Computed values

MS-B86bl gives the (110) surface of In2SbTe [P4/mmm] (9.1 Å film) (remark: doubtful: it includes the strain energy of another functional's geometry) a surface energy per unit area of 0.23 J/m². r2SCAN+rVV10 gives Zr2AgIn [P4/mmm] an electronic DOS in a window of about ±0.2 eV centered on the Fermi energy of 0.754 states/eV per atom and a ⟨vF⟩ of 4.012 10⁵ m/s.